We ran r²SCAN on the V2Ni13 (001) surface (P-1) (thickness t = 12.3 Å) and found that its surface energy γ is 2.71 J/m2. When the (110) surface of Ta8Ni (I4/mmm) (6.7 Å film) is calculated with PET-OMat-S (machine-learned potential), the surface energy γ is 2.53 J/m2. We ran r²SCAN on the (010) surface of CaYCuTe3 (P21/m) (4.2 Å film) and found that its surface energy γ is 0.47 J/m2. We ran MACE-MPA-0 (machine-learned potential) on the α-quartz silica (0001) surface (thickness t = 9.1 Å) and found that its surface energy γ is 2.20 J/m2. Experimentally, SiO2 (quartz, P3121) has a mean surface energy of 0.78 J/m² (powder).